{"formula": "C15 TaV2", "sg": "Fd-3m", "xc": "hybrid DFT (HSE06)", "electronic density of states near the Fermi level (within about 0.2 eV) [states/eV per atom]": 1.274}
{"formula": "V4InGa", "sg": "C2/m", "xc": "DFT (PBEsol)", "electronic density of states near the Fermi level (within about 0.2 eV) [states/eV per atom]": 0.810, "arithmetic mean of the Voigt and Reuss shear moduli [GPa]": 90.81, "isotropic Young's modulus in the Voigt–Reuss–Hill (VRH) scheme [GPa]": 228.6, "ν_VRH": 0.259, "vL (polycrystal) [km/s]": 6.139, "speed of sound (shear waves, polycrystal) [km/s]": 3.503}
{"formula": "Ca3In2Ge", "sg": "Cmmm", "xc": "DFT (r2SCAN)", "remark": "doubtful", "electronic density of states near the Fermi level (within about 0.2 eV) [states/eV per atom]": 0.241}
{"formula": "Mg6Rh2Pd", "sg": "P-3m1", "xc": "rMS-RPBEl", "electronic density of states near the Fermi level (within about 0.2 eV) [states/eV per atom]": 0.286}
{"formula": "Ti2RhPtGa2", "sg": "P-6m2", "case": "+2.4% biaxial strain in the (0001) plane", "xc": "v2-sregTM", "electronic density of states near the Fermi level (within about 0.2 eV) [states/eV per atom]": 0.507}
{"formula": "MgZn", "sg": "Cmcm", "xc": "hybrid DFT (HSE06)", "electronic density of states near the Fermi level (within about 0.2 eV) [states/eV per atom]": 0.291, "average vF [10⁵ m/s]": 10.38}
{"formula": "B19 WIr", "case": "+1.6% (001) biaxial strain, out-of-plane dimension fixed", "xc": "DFT (LDA)", "electronic density of states near the Fermi level (within about 0.2 eV) [states/eV per atom]": 0.613, "average vF [10⁵ m/s]": 5.880, "strain energy per atom [meV per atom]": 20.00, "average in-plane stress (σxx + σyy)/2 (tensile > 0) [GPa]": 13.54}
{"formula": "Ni3Sb", "sg": "I4/mmm", "xc": "hybrid DFT (HSE06)", "electronic density of states near the Fermi level (within about 0.2 eV) [states/eV per atom]": 0.478, "average vF [10⁵ m/s]": 6.872, "arithmetic mean of the Voigt and Reuss shear moduli [GPa]": 42.83, "isotropic Young's modulus in the Voigt–Reuss–Hill (VRH) scheme [GPa]": 119.4, "second-order elastic constant C11 [GPa]": 252.7, "second-order elastic constant C12 [GPa]": 120.9}
{"formula": "Mn3AuN", "sg": "Pm-3m", "xc": "r2SCAN+SOC", "remark": "not the ground state", "electronic density of states near the Fermi level (within about 0.2 eV) [states/eV per atom]": 0.251, "largest local magnetic moment (spin contribution) [μB]": 3.683, "maximum absolute local orbital moment [μB]": 0.059}
{"formula": "Ti3AuN", "sg": "Pm-3m", "case": "+1% biaxial strain parallel to (001)", "xc": "DFT (LDA)", "electronic density of states near the Fermi level (within about 0.2 eV) [states/eV per atom]": 1.123, "largest local magnetic moment (spin contribution) [μB]": 0.000}
{"formula": "TiCo3B", "sg": "Pm-3m", "xc": "rSCAN", "remark": "doubtful: the average over energy may be far from the value at the Fermi level itself, and can even change the other way", "electronic density of states near the Fermi level (within about 0.2 eV) [states/eV per atom]": 0.315}
{"formula": "Be2Ta", "sg": "P6/mmm", "xc": "LAK", "electronic density of states near the Fermi level (within about 0.2 eV) [states/eV per atom]": 0.281, "average vF [10⁵ m/s]": 6.138}
{"formula": "CuAg2Al", "sg": "I4/mmm", "case": "on the lattice of CuAg2In", "xc": "hybrid DFT (HSE06)", "electronic density of states near the Fermi level (within about 0.2 eV) [states/eV per atom]": 0.284, "average vF [10⁵ m/s]": 12.77}
{"formula": "Zr2MoAu", "sg": "P4/mmm", "case": "+1.5% [100]/[001] shear strain", "xc": "r2SCAN+SOC", "electronic density of states near the Fermi level (within about 0.2 eV) [states/eV per atom]": 0.749, "average vF [10⁵ m/s]": 3.863, "strain energy per atom [meV per atom]": 0.279, "τ [GPa]": 0.394}
{"formula": "rock-salt TiN", "sg": "Fm-3m", "case": "-2.4% biaxial strain in the (111) plane", "xc": "WC", "electronic density of states near the Fermi level (within about 0.2 eV) [states/eV per atom]": 0.398, "average vF [10⁵ m/s]": 7.282}
{"formula": "CoNi2", "sg": "I4/mmm", "case": "+1% biaxial strain in the (001) plane, other dimensions held", "xc": "DFT (r2SCAN)", "electronic density of states near the Fermi level (within about 0.2 eV) [states/eV per atom]": 0.846, "average vF [10⁵ m/s]": 3.826, "spin polarisation near the Fermi level [%]": -63.46, "largest local magnetic moment (spin contribution) [μB]": 1.992, "strain energy per atom [meV per atom]": 3.319, "average in-plane stress (σxx + σyy)/2 (tensile > 0) [GPa]": 4.728}